Simulation summary

We ran r2SCAN on manganese diffusion along the CSL heterointerface of Rh(111) and Al-terminated α-phase Al2O3(0001) (matched at 3:1 surface cells, rotated by 30°, Al2O3 strained by -2.2% and -2.2%) (remark: this method missed its lab check; an idealized interface; the cell's two interfaces act on each other across the thin layer) and found that its migration energy of the Mn–vacancy pair on Rh sites along [-101] is 1.63 eV, its migration energy of the Mn–vacancy pair on Rh sites along [1-21] is 1.63 eV, its diffusion barrier of the Mn interstitial or interstitialcy along [-101] is 1.52 eV and its diffusion barrier of the Mn interstitial or interstitialcy along [1-21] is 1.52 eV.